Relaxed structures from a DFT study of these cases:
- interstitial C in ZrB2 (P6/mmm)
- a neutral B vacancy in ZrB2 (P6/mmm)
- C trapped at a vacancy of B in ZrB2 (P6/mmm)
- a neutral Zr vacancy in ZrB2 (P6/mmm)
- C trapped at a vacancy of Zr in ZrB2 (P6/mmm)
- C migration by the interstitial mechanism in ZrB2 (P6/mmm); on the way C takes a site of B and pushes that atom out

They can include metastable forms, forms that only their symmetry keeps from distorting, and reference structures, such as a clean host or a free molecule. Many lattices were held, and may come from another functional. Learned potentials proposed many of the starting structures, and made any amorphous part.

A supercell (128 B, 1 C and 64 Zr atoms), relaxed in r2SCAN:
193
Lattice="6.3352 -10.9729 0 -12.6704 0 0 0 0 -14.2039" pbc="T T T"
Zr -6.321 -10.948 -14.154
Zr -4.766 -8.254 -14.154
Zr -3.173 -5.496 -14.201
Zr -1.578 -2.733 -14.201
B -4.339 -10.296 -12.427
B -1.499 -10.069 -12.429
B 1.562 -10.05 -12.429
B 4.58 -10.013 -12.429
C -5.544 -9.601 -12.431
B -2.997 -9.189 -12.429
B 0.022 -9.152 -12.429
B 3.083 -9.133 -12.429
B -6.748 -8.905 -12.427
B -3.161 -7.337 -12.429
B -0.006 -7.313 -12.429
B 3.123 -7.289 -12.429
B -6.46 -7.189 -12.428
B -4.774 -6.406 -12.429
B -1.586 -6.404 -12.429
B 1.566 -6.39 -12.429
B -7.97 -6.333 -12.428
B -7.937 -4.557 -12.429
B -4.754 -4.576 -12.429
B -1.586 -4.57 -12.429
B 1.579 -4.568 -12.429
B -9.485 -3.672 -12.429
B -6.33 -3.662 -12.429
B -3.165 -3.659 -12.429
B 0.002 -3.654 -12.429
B -9.452 -1.897 -12.429
B -6.317 -1.839 -12.429
B -3.165 -1.825 -12.429
B 0.023 -1.823 -12.429
B -10.962 -1.04 -12.428
B -7.874 -0.94 -12.429
B -4.745 -0.916 -12.429
B -1.591 -0.892 -12.429
Zr -6.321 -10.948 -10.705
Zr -4.766 -8.254 -10.705
Zr -3.173 -5.496 -10.656
Zr -1.578 -2.733 -10.656
Zr 3.151 -10.967 -10.647
Zr -1.567 -8.235 -10.647
Zr 1.564 -8.22 -10.64
Zr 4.667 -8.181 -10.608
Zr -6.349 -5.474 -10.647
Zr -0.006 -5.482 -10.648
Zr 3.15 -5.474 -10.64
Zr -11.073 -2.755 -10.647
Zr -7.901 -2.755 -10.64
Zr -4.745 -2.747 -10.648
Zr -9.418 -0.048 -10.608
Zr -6.316 -0.009 -10.64
B -4.748 -10.06 -8.896
B -1.573 -10.058 -8.864
B 1.581 -10.057 -8.865
B 4.75 -10.054 -8.88
B -6.339 -9.142 -8.896
B -3.166 -9.148 -8.88
B 0.002 -9.145 -8.865
B 3.157 -9.144 -8.864
B -6.34 -7.315 -8.88
B -3.172 -7.322 -8.89
B -0.006 -7.311 -8.868
B 3.15 -7.305 -8.857
B -7.925 -6.391 -8.864
B -4.755 -6.408 -8.89
B -1.587 -6.401 -8.876
B 1.575 -6.396 -8.868
B -7.921 -4.57 -8.865
B -4.751 -4.575 -8.876
B -1.587 -4.57 -8.879
B 1.577 -4.569 -8.868
B -9.501 -3.659 -8.865
B -6.329 -3.66 -8.868
B -3.164 -3.659 -8.879
B -0.001 -3.654 -8.876
B -9.497 -1.838 -8.864
B -6.327 -1.834 -8.868
B -3.165 -1.828 -8.876
B 0.004 -1.821 -8.89
B -11.082 -0.914 -8.88
B -7.902 -0.924 -8.857
B -4.745 -0.918 -8.868
B -1.58 -0.907 -8.89
Zr -6.333 -10.968 -7.109
Zr -4.754 -8.234 -7.109
Zr -1.589 -8.23 -7.101
Zr 1.579 -8.227 -7.095
Zr 4.751 -8.229 -7.104
Zr -6.333 -5.49 -7.101
Zr -3.169 -5.489 -7.106
Zr -0.006 -5.483 -7.101
Zr 3.163 -5.483 -7.095
Zr -7.915 -2.746 -7.095
Zr -4.746 -2.746 -7.101
Zr -1.582 -2.74 -7.106
Zr 1.582 -2.739 -7.101
Zr -9.502 0 -7.104
Zr -6.33 -0.002 -7.095
Zr -3.163 0.001 -7.101
B -4.752 -10.058 -5.327
B -1.585 -10.058 -5.327
B 1.584 -10.058 -5.327
B 4.752 -10.057 -5.327
B -6.335 -9.144 -5.327
B -3.168 -9.145 -5.327
B -0.001 -9.144 -5.327
B 3.168 -9.144 -5.327
B -6.336 -7.316 -5.327
B -3.171 -7.316 -5.327
B -0.005 -7.314 -5.327
B 3.166 -7.314 -5.327
B -7.919 -6.401 -5.327
B -4.751 -6.404 -5.327
B -1.587 -6.401 -5.327
B 1.582 -6.399 -5.327
B -7.919 -4.572 -5.327
B -4.75 -4.574 -5.327
B -1.587 -4.57 -5.327
B 1.581 -4.568 -5.327
B -9.503 -3.657 -5.327
B -6.332 -3.661 -5.327
B -3.164 -3.659 -5.327
B -0.001 -3.655 -5.327
B -9.503 -1.828 -5.327
B -6.333 -1.83 -5.327
B -3.165 -1.828 -5.327
B -0.001 -1.825 -5.327
B -11.086 -0.913 -5.327
B -7.917 -0.915 -5.327
B -4.747 -0.915 -5.327
B -1.581 -0.913 -5.327
Zr -1.588 -8.23 -3.552
Zr 1.579 -8.227 -3.558
Zr 4.75 -8.229 -3.55
Zr -6.333 -5.49 -3.552
Zr -0.005 -5.483 -3.552
Zr 3.163 -5.483 -3.558
Zr -7.915 -2.746 -3.558
Zr -4.746 -2.746 -3.552
Zr 1.582 -2.739 -3.552
Zr -9.502 0 -3.55
Zr -6.33 -0.002 -3.558
Zr -3.163 0.001 -3.552
Zr -6.333 -10.968 -3.545
Zr -4.754 -8.234 -3.545
Zr -3.169 -5.489 -3.548
Zr -1.582 -2.74 -3.548
B -4.748 -10.06 -1.757
B -1.573 -10.058 -1.79
B 1.581 -10.057 -1.788
B 4.749 -10.054 -1.774
B -6.339 -9.142 -1.757
B -3.166 -9.148 -1.774
B 0.002 -9.145 -1.788
B 3.157 -9.144 -1.79
B -6.34 -7.315 -1.774
B -3.172 -7.322 -1.764
B -0.006 -7.311 -1.785
B 3.15 -7.305 -1.797
B -7.925 -6.391 -1.79
B -4.755 -6.408 -1.764
B -1.587 -6.401 -1.777
B 1.575 -6.396 -1.785
B -7.921 -4.57 -1.788
B -4.751 -4.575 -1.777
B -1.587 -4.57 -1.775
B 1.577 -4.569 -1.785
B -9.501 -3.659 -1.788
B -6.329 -3.66 -1.785
B -3.165 -3.659 -1.775
B -0.001 -3.655 -1.777
B -9.497 -1.838 -1.79
B -6.327 -1.833 -1.786
B -3.165 -1.828 -1.777
B 0.004 -1.822 -1.764
B -11.082 -0.914 -1.774
B -7.902 -0.924 -1.797
B -4.746 -0.918 -1.785
B -1.58 -0.907 -1.764
Zr 3.151 -10.967 -0.007
Zr -1.567 -8.235 -0.007
Zr 1.564 -8.22 -0.013
Zr 4.667 -8.181 -0.045
Zr -6.349 -5.475 -0.007
Zr -0.006 -5.482 -0.005
Zr 3.15 -5.474 -0.013
Zr -11.073 -2.755 -0.007
Zr -7.901 -2.755 -0.013
Zr -4.745 -2.747 -0.005
Zr -9.419 -0.048 -0.045
Zr -6.316 -0.009 -0.013

A supercell (127 B, 1 C and 64 Zr atoms), relaxed in r2SCAN:
192
Lattice="6.3352 -10.9729 0 -12.6704 0 0 0 0 -14.2039" pbc="T T T"
Zr -1.58 -2.74 -14.197
Zr 1.579 -2.741 -14.197
Zr 0 -0.005 -14.197
B -4.754 -10.059 -12.427
B -1.585 -10.059 -12.43
B 1.583 -10.058 -12.43
B 4.752 -10.058 -12.427
B -6.335 -9.144 -12.428
B -3.167 -9.145 -12.43
B 0.001 -9.145 -12.432
B 3.168 -9.145 -12.43
B -6.337 -7.314 -12.429
B -3.168 -7.315 -12.43
B -0.001 -7.314 -12.43
B 3.167 -7.315 -12.43
B -7.919 -6.401 -12.429
B -4.751 -6.401 -12.429
B -1.583 -6.401 -12.43
B 1.584 -6.401 -12.43
B -7.92 -4.572 -12.43
B -4.753 -4.572 -12.429
B -1.585 -4.57 -12.427
B 1.583 -4.57 -12.428
B -9.502 -3.658 -12.427
B -6.335 -3.658 -12.429
B -3.168 -3.658 -12.428
B 0 -3.657 -12.422
B -9.505 -1.829 -12.428
B -6.336 -1.828 -12.43
B -3.168 -1.829 -12.427
B -0.001 -1.828 -12.42
B -11.087 -0.915 -12.422
B -7.919 -0.915 -12.43
B -4.751 -0.915 -12.431
B -1.583 -0.915 -12.423
Zr -4.752 -8.23 -10.653
Zr -1.584 -8.23 -10.654
Zr 1.584 -8.23 -10.654
Zr 4.751 -8.229 -10.653
Zr -6.336 -5.486 -10.654
Zr -3.168 -5.487 -10.653
Zr 0 -5.487 -10.653
Zr 3.168 -5.487 -10.653
Zr -7.919 -2.743 -10.653
Zr -4.752 -2.743 -10.654
Zr -1.585 -2.743 -10.652
Zr 1.584 -2.744 -10.652
Zr -9.503 0 -10.653
Zr -6.336 0 -10.654
Zr -3.168 0 -10.653
Zr 0 0.001 -10.652
B -4.752 -10.058 -8.878
B -1.585 -10.058 -8.878
B 1.583 -10.058 -8.878
B 4.75 -10.058 -8.878
B -6.335 -9.144 -8.878
B -3.167 -9.144 -8.878
B 0 -9.144 -8.878
B 3.168 -9.144 -8.878
B -6.336 -7.315 -8.878
B -3.169 -7.315 -8.878
B -0.001 -7.315 -8.878
B 3.166 -7.315 -8.878
B -7.919 -6.401 -8.878
B -4.751 -6.401 -8.878
B -1.584 -6.401 -8.878
B 1.584 -6.402 -8.878
B -7.92 -4.572 -8.878
B -4.753 -4.571 -8.878
B -1.585 -4.572 -8.878
B 1.583 -4.572 -8.878
B -9.502 -3.658 -8.878
B -6.335 -3.658 -8.878
B -3.168 -3.658 -8.878
B 0 -3.659 -8.878
B -9.503 -1.828 -8.878
B -6.336 -1.828 -8.878
B -3.169 -1.828 -8.878
B -0.001 -1.829 -8.878
B -11.086 -0.914 -8.878
B -7.918 -0.915 -8.878
B -4.751 -0.915 -8.878
B -1.584 -0.914 -8.878
Zr -4.752 -8.23 -7.102
Zr -1.584 -8.229 -7.101
Zr 1.584 -8.23 -7.101
Zr 4.751 -8.229 -7.102
Zr -6.336 -5.486 -7.102
Zr -3.168 -5.487 -7.102
Zr 0 -5.487 -7.102
Zr 3.168 -5.487 -7.102
Zr -7.919 -2.743 -7.102
Zr -4.752 -2.743 -7.102
Zr -1.585 -2.743 -7.103
Zr 1.584 -2.744 -7.103
Zr -9.503 0 -7.102
Zr -6.336 0 -7.101
Zr -3.168 0 -7.102
Zr 0 0.001 -7.103
B -4.754 -10.059 -5.328
B -1.585 -10.059 -5.325
B 1.583 -10.058 -5.325
B 4.752 -10.058 -5.328
B -6.335 -9.144 -5.328
B -3.167 -9.145 -5.325
B 0.001 -9.145 -5.324
B 3.168 -9.145 -5.325
B -6.337 -7.314 -5.326
B -3.168 -7.315 -5.325
B -0.001 -7.314 -5.325
B 3.167 -7.315 -5.325
B -7.919 -6.401 -5.326
B -4.751 -6.401 -5.326
B -1.583 -6.401 -5.325
B 1.584 -6.401 -5.325
B -7.92 -4.572 -5.325
B -4.753 -4.572 -5.326
B -1.585 -4.57 -5.328
B 1.583 -4.57 -5.327
B -9.502 -3.658 -5.328
B -6.335 -3.658 -5.326
B -3.168 -3.658 -5.328
B 0 -3.657 -5.333
B -9.505 -1.829 -5.327
B -6.336 -1.828 -5.325
B -3.168 -1.829 -5.328
B -0.001 -1.828 -5.335
B -11.087 -0.915 -5.333
B -7.919 -0.915 -5.325
B -4.751 -0.915 -5.325
B -1.583 -0.915 -5.332
Zr -4.753 -8.232 -3.552
Zr 4.753 -8.232 -3.551
Zr -6.336 -5.486 -3.55
Zr -3.167 -5.484 -3.552
Zr 0 -5.479 -3.552
Zr 3.166 -5.484 -3.551
Zr -7.922 -2.743 -3.551
Zr -4.749 -2.744 -3.551
Zr -1.58 -2.741 -3.558
Zr 1.579 -2.741 -3.558
Zr -9.51 -0.004 -3.552
Zr -3.161 -0.004 -3.552
Zr 0 -0.005 -3.558
Zr -1.585 -8.229 -3.55
Zr 1.585 -8.229 -3.549
Zr -6.335 -0.001 -3.549
B -4.768 -10.067 -1.776
B -1.588 -10.06 -1.776
B 1.586 -10.06 -1.776
B 4.766 -10.067 -1.776
B -3.171 -9.152 -1.776
B 3.172 -9.152 -1.776
B -6.335 -9.146 -1.776
B 0 -9.144 -1.776
B -6.336 -7.315 -1.776
B -3.171 -7.314 -1.776
B -0.001 -7.311 -1.776
B 3.168 -7.314 -1.776
B -7.919 -6.401 -1.776
B -4.751 -6.401 -1.776
B -1.579 -6.394 -1.776
B 1.579 -6.394 -1.776
B -7.921 -4.571 -1.776
B -4.752 -4.571 -1.776
B -1.585 -4.553 -1.776
B 1.582 -4.553 -1.776
B -9.504 -3.657 -1.776
B -6.335 -3.658 -1.776
B -3.166 -3.657 -1.776
B 0 -3.615 -1.776
B -9.52 -1.837 -1.776
B -6.336 -1.83 -1.776
B -3.153 -1.837 -1.776
C -0.002 -1.828 -1.776
B -11.123 -0.936 -1.776
B -7.927 -0.914 -1.776
B -4.742 -0.914 -1.776
B -1.546 -0.936 -1.776
Zr -4.753 -8.232 0.001
Zr -1.585 -8.229 -0.002
Zr 1.585 -8.229 -0.002
Zr 4.753 -8.232 0
Zr -6.336 -5.486 -0.001
Zr -3.167 -5.484 0.001
Zr 0 -5.479 0
Zr 3.166 -5.484 0
Zr -7.922 -2.743 0
Zr -4.749 -2.744 0
Zr -9.51 -0.004 0
Zr -6.335 -0.001 -0.002
Zr -3.161 -0.004 0

A supercell (128 B, 1 C and 63 Zr atoms), relaxed in r2SCAN:
192
Lattice="6.3352 -10.9729 0 -12.6704 0 0 0 0 -14.2039" pbc="T T T"
Zr -3.196 -10.957 -14.188
Zr 3.197 -10.959 -14.189
Zr -1.593 -8.233 -14.202
Zr 1.592 -8.233 -14.202
Zr -6.335 -5.489 -14.202
Zr -7.935 -2.736 -14.199
Zr -4.737 -2.736 -14.199
Zr -1.535 -2.7 -14.202
Zr -6.335 0.001 -14.2
B -4.776 -10.076 -12.439
B -1.594 -10.058 -12.428
B 1.592 -10.059 -12.428
B 4.775 -10.077 -12.438
B -6.335 -9.171 -12.439
B -3.179 -9.149 -12.42
B 0 -9.144 -12.429
B 3.179 -9.149 -12.42
B -6.336 -7.329 -12.424
B -3.175 -7.319 -12.431
B -0.001 -7.314 -12.43
B 3.173 -7.319 -12.431
B -7.917 -6.407 -12.431
B -4.753 -6.407 -12.43
B -1.584 -6.4 -12.43
B 1.584 -6.4 -12.43
B -7.922 -4.57 -12.431
B -4.751 -4.57 -12.43
B -1.583 -4.561 -12.427
B 1.58 -4.561 -12.428
B -6.335 -3.656 -12.432
B -9.511 -3.649 -12.425
B -3.16 -3.649 -12.425
B 0 -3.64 -12.414
B -9.519 -1.82 -12.418
B -6.336 -1.827 -12.429
B -3.154 -1.82 -12.417
B -0.001 -1.804 -12.37
B -11.094 -0.904 -12.389
B -7.927 -0.912 -12.425
B -4.743 -0.913 -12.426
B -1.577 -0.905 -12.39
Zr -4.754 -8.23 -10.654
Zr -1.582 -8.228 -10.651
Zr 1.581 -8.228 -10.652
Zr 4.753 -8.232 -10.655
Zr -6.336 -5.485 -10.653
Zr -3.169 -5.489 -10.655
Zr 0 -5.486 -10.655
Zr 3.168 -5.488 -10.656
Zr -7.917 -2.744 -10.651
Zr -4.755 -2.744 -10.65
Zr -6.336 0.001 -10.657
Zr 3.169 -10.971 -10.645
Zr 6.335 -10.97 -10.635
Zr -11.084 -2.743 -10.64
Zr -1.589 -2.744 -10.642
Zr -9.506 0 -10.646
B -4.752 -10.057 -8.877
B -1.583 -10.058 -8.876
B 1.58 -10.058 -8.876
B 4.749 -10.057 -8.877
B -6.335 -9.143 -8.876
B -3.166 -9.144 -8.876
B 0 -9.146 -8.876
B 3.166 -9.144 -8.876
B -6.336 -7.315 -8.879
B -3.169 -7.316 -8.88
B -0.001 -7.317 -8.879
B 3.166 -7.316 -8.88
B -7.918 -6.401 -8.879
B -4.752 -6.401 -8.88
B -1.585 -6.403 -8.877
B 1.585 -6.403 -8.877
B -7.92 -4.572 -8.879
B -4.753 -4.572 -8.878
B -1.586 -4.575 -8.877
B 1.584 -4.575 -8.877
B -9.501 -3.659 -8.876
B -6.335 -3.658 -8.88
B -3.169 -3.659 -8.875
B 0 -3.661 -8.876
B -9.502 -1.829 -8.877
B -6.336 -1.827 -8.877
B -3.171 -1.829 -8.876
B -0.001 -1.83 -8.872
B -11.086 -0.915 -8.874
B -7.917 -0.915 -8.876
B -4.753 -0.915 -8.876
B -1.585 -0.915 -8.873
Zr -4.752 -8.228 -7.103
Zr -1.584 -8.233 -7.102
Zr 1.584 -8.233 -7.102
Zr 4.75 -8.228 -7.103
Zr -6.335 -5.485 -7.103
Zr -3.171 -5.489 -7.105
Zr -0.001 -5.492 -7.105
Zr 3.169 -5.489 -7.105
Zr -7.918 -2.743 -7.102
Zr -4.754 -2.743 -7.102
Zr -1.586 -2.745 -7.104
Zr 1.585 -2.746 -7.105
Zr -9.503 0 -7.101
Zr -6.336 -0.002 -7.099
Zr -3.169 0 -7.102
Zr -0.001 0 -7.104
B -4.753 -10.057 -5.329
B -1.588 -10.062 -5.322
B 1.585 -10.062 -5.322
B 4.75 -10.058 -5.33
B 0 -9.151 -5.325
B -6.335 -9.142 -5.331
B -3.169 -9.147 -5.325
B 3.169 -9.147 -5.324
B -6.337 -7.311 -5.328
B -3.169 -7.316 -5.329
B -0.001 -7.325 -5.332
B 3.167 -7.316 -5.329
B -7.919 -6.397 -5.329
B -4.752 -6.397 -5.328
B -1.586 -6.408 -5.332
B 1.586 -6.407 -5.333
B -7.919 -4.569 -5.327
B -4.754 -4.569 -5.328
B -1.587 -4.581 -5.337
B 1.585 -4.58 -5.337
B -9.496 -3.661 -5.334
B -6.335 -3.654 -5.323
B -3.175 -3.66 -5.333
B 0 -3.664 -5.34
B -9.5 -1.829 -5.332
B -6.336 -1.827 -5.321
B -3.174 -1.829 -5.332
B -0.002 -1.833 -5.343
B -11.087 -0.918 -5.329
B -7.921 -0.915 -5.321
B -4.75 -0.914 -5.321
B -1.584 -0.918 -5.328
Zr -6.337 -10.96 -3.573
Zr -7.917 -8.222 -3.559
Zr -4.754 -8.222 -3.56
Zr -1.584 -8.235 -3.554
Zr 1.584 -8.234 -3.553
Zr -6.336 -5.477 -3.552
Zr -3.172 -5.491 -3.55
Zr 0 -5.502 -3.565
Zr 3.17 -5.491 -3.551
Zr -1.598 -2.77 -3.591
Zr 1.598 -2.77 -3.591
Zr -3.188 -10.969 -3.539
Zr 3.186 -10.969 -3.541
Zr -7.924 -2.737 -3.543
Zr -4.748 -2.736 -3.545
Zr -6.336 -0.001 -3.538
B -0.003 -1.997 -1.982
B -1.598 -10.059 -1.769
B 1.595 -10.059 -1.77
B -4.772 -10.009 -1.784
B 4.771 -10.009 -1.785
B -6.335 -9.123 -1.776
B -3.177 -9.139 -1.782
B 0 -9.148 -1.772
B 3.177 -9.14 -1.783
B -6.336 -7.31 -1.783
B -3.173 -7.318 -1.775
B -0.001 -7.322 -1.775
B 3.171 -7.319 -1.774
B -7.917 -6.4 -1.773
B -4.753 -6.401 -1.774
B -1.589 -6.411 -1.779
B 1.589 -6.412 -1.778
B -7.923 -4.566 -1.77
B -4.749 -4.566 -1.77
B -1.589 -4.594 -1.786
B 1.587 -4.595 -1.786
B -9.518 -3.655 -1.768
B -6.335 -3.652 -1.767
B -3.153 -3.655 -1.767
B 0 -3.749 -1.839
B -6.336 -1.827 -1.762
B -7.946 -0.906 -1.762
B -4.725 -0.907 -1.763
B -9.551 -1.825 -1.748
B -3.122 -1.826 -1.749
B -11.206 -0.839 -1.683
B -1.46 -0.838 -1.681
C 0.002 -1.053 -0.801
Zr -7.899 -8.259 -0.001
Zr -4.772 -8.259 0
Zr -3.162 -5.483 -0.002
Zr -0.001 -5.486 0.001
Zr 3.161 -5.482 -0.002
Zr 1.532 -2.7 -0.001

A supercell (128 B, 1 C and 63 Zr atoms), relaxed in r2SCAN:
192
Lattice="6.3352 -10.9729 0 -12.6704 0 0 0 0 -14.2039" pbc="T T T"
Zr -7.903 -8.163 -14.16
Zr -4.772 -8.248 -14.197
Zr -1.593 -8.241 -14.201
Zr 1.587 -8.22 -14.196
Zr -9.506 -5.468 -14.193
Zr -6.334 -5.475 -14.193
Zr -3.171 -5.506 -14.193
Zr 0 -5.499 -14.192
Zr -4.75 -2.755 -14.194
Zr -1.569 -2.813 -14.158
Zr -7.928 -2.733 -14.2
Zr 1.563 -2.726 -14.198
B 4.777 -10.066 -12.45
B -1.558 -0.909 -12.452
B -4.78 -10.071 -12.444
B -1.592 -10.063 -12.43
B 1.601 -10.06 -12.438
B -6.339 -9.166 -12.446
B -3.181 -9.155 -12.423
B 0.002 -9.149 -12.431
B 3.184 -9.149 -12.426
B -6.331 -7.317 -12.408
B -3.174 -7.327 -12.421
B -0.001 -7.322 -12.423
B 3.168 -7.312 -12.417
B -7.917 -6.389 -12.411
B -4.754 -6.408 -12.419
B -1.585 -6.413 -12.419
B 1.585 -6.4 -12.421
B -7.922 -4.561 -12.42
B -4.752 -4.575 -12.419
B -1.583 -4.585 -12.41
B 1.58 -4.566 -12.42
B -6.335 -3.652 -12.424
B -3.167 -3.663 -12.415
B 0.004 -3.657 -12.407
B -9.509 -3.647 -12.421
B -9.518 -1.819 -12.424
B -6.334 -1.825 -12.43
B -3.152 -1.826 -12.424
B -0.005 -1.809 -12.445
B -11.115 -0.903 -12.442
B -7.926 -0.91 -12.43
B -4.734 -0.915 -12.439
Zr -4.755 -8.236 -10.651
Zr -1.583 -8.236 -10.65
Zr 1.583 -8.233 -10.652
Zr 4.754 -8.233 -10.654
Zr -9.504 -5.482 -10.652
Zr -3.169 -5.492 -10.65
Zr -7.919 -2.739 -10.65
Zr -4.752 -2.74 -10.652
Zr -1.581 -2.741 -10.654
Zr 1.581 -2.737 -10.651
Zr -9.51 -0.001 -10.655
Zr -6.332 0 -10.66
Zr -3.158 0 -10.661
Zr -6.336 -5.481 -10.646
Zr 0.001 -5.494 -10.646
Zr -0.002 -0.001 -10.645
B -4.754 -10.06 -8.876
B -1.584 -10.061 -8.878
B 1.585 -10.06 -8.879
B 4.751 -10.059 -8.878
B -6.336 -9.145 -8.877
B -3.168 -9.147 -8.878
B 0.002 -9.148 -8.878
B 3.169 -9.146 -8.878
B -6.337 -7.315 -8.878
B -3.168 -7.319 -8.879
B 0 -7.319 -8.88
B 3.167 -7.315 -8.879
B -7.919 -6.4 -8.879
B -4.752 -6.403 -8.879
B -1.585 -6.406 -8.878
B 1.586 -6.403 -8.878
B -7.92 -4.568 -8.878
B -4.75 -4.571 -8.878
B -1.585 -4.574 -8.879
B 1.582 -4.571 -8.88
B -9.503 -3.655 -8.879
B -6.334 -3.654 -8.88
B -3.167 -3.658 -8.879
B -0.001 -3.659 -8.878
B -9.505 -1.827 -8.877
B -6.334 -1.825 -8.878
B -3.167 -1.828 -8.877
B -0.002 -1.829 -8.877
B -11.088 -0.914 -8.877
B -7.918 -0.912 -8.878
B -4.749 -0.913 -8.879
B -1.584 -0.915 -8.878
Zr -4.752 -8.232 -7.104
Zr -1.583 -8.235 -7.104
Zr 1.584 -8.233 -7.104
Zr 4.751 -8.227 -7.104
Zr -9.504 -5.481 -7.109
Zr -6.335 -5.481 -7.11
Zr -3.169 -5.491 -7.109
Zr 0 -5.494 -7.11
Zr -7.92 -2.737 -7.104
Zr -4.752 -2.741 -7.104
Zr -1.584 -2.745 -7.104
Zr 1.583 -2.741 -7.103
Zr -9.506 0 -7.098
Zr -6.332 0 -7.098
Zr -3.164 0 -7.096
Zr -0.005 -0.001 -7.097
B -4.761 -10.056 -5.315
B -1.585 -10.062 -5.323
B 1.591 -10.057 -5.316
B 4.75 -10.052 -5.316
B -6.337 -9.139 -5.331
B -3.169 -9.148 -5.327
B 0.001 -9.149 -5.326
B 3.17 -9.141 -5.329
B -6.331 -7.305 -5.341
B -3.168 -7.32 -5.334
B -0.002 -7.322 -5.334
B 3.162 -7.306 -5.341
B -7.919 -6.381 -5.347
B -4.75 -6.398 -5.337
B -1.584 -6.411 -5.338
B 1.584 -6.4 -5.338
B -7.921 -4.561 -5.337
B -4.751 -4.573 -5.338
B -1.584 -4.591 -5.347
B 1.583 -4.574 -5.336
B -9.503 -3.652 -5.334
B -6.336 -3.651 -5.333
B -3.172 -3.666 -5.341
B 0.005 -3.667 -5.341
B -9.506 -1.825 -5.326
B -6.335 -1.824 -5.327
B -3.166 -1.832 -5.329
B -0.004 -1.833 -5.329
B -11.095 -0.917 -5.316
B -7.919 -0.911 -5.323
B -4.743 -0.916 -5.315
B -1.585 -0.921 -5.316
Zr -4.751 -8.219 -3.56
Zr -1.584 -8.237 -3.554
Zr 1.583 -8.218 -3.557
Zr -7.916 -8.138 -3.599
Zr -9.505 -5.468 -3.559
Zr -6.333 -5.464 -3.565
Zr -3.17 -5.506 -3.559
Zr 0.004 -5.509 -3.565
Zr -4.752 -2.754 -3.558
Zr -1.58 -2.834 -3.597
Zr 1.582 -2.752 -3.558
Zr -7.92 -2.737 -3.554
Zr 6.307 -10.969 -3.524
Zr -9.521 0 -3.545
Zr -6.327 -0.001 -3.544
Zr -3.145 0 -3.519
B -4.796 -10.056 -1.75
B -1.595 -10.062 -1.772
B 1.607 -10.048 -1.769
B 4.764 -9.604 -1.785
B -3.186 -9.154 -1.779
B 0.003 -9.148 -1.773
B -6.275 -9 -1.784
B 3.123 -9.005 -1.779
B -3.175 -7.326 -1.774
B -0.001 -7.322 -1.773
B 3.146 -7.251 -1.776
B -6.31 -7.247 -1.786
B -7.917 -6.363 -1.776
B -4.75 -6.385 -1.776
B -1.586 -6.422 -1.775
B 1.582 -6.383 -1.774
B -7.921 -4.552 -1.775
B -4.754 -4.589 -1.775
B -1.583 -4.611 -1.776
B 1.584 -4.588 -1.776
B -6.335 -3.652 -1.772
B -3.19 -3.723 -1.776
B 0.025 -3.727 -1.785
B -9.51 -3.647 -1.774
B -3.214 -1.969 -1.775
B 0.056 -1.972 -1.781
B -9.522 -1.819 -1.778
B -6.333 -1.826 -1.773
B -1.575 -1.37 -1.772
B -11.13 -0.916 -1.751
B -7.93 -0.911 -1.772
B -4.728 -0.926 -1.768
C -1.491 0 -1.706
Zr -9.551 0 0
Zr -6.324 -0.001 -0.003
Zr -3.095 -0.004 -0.035
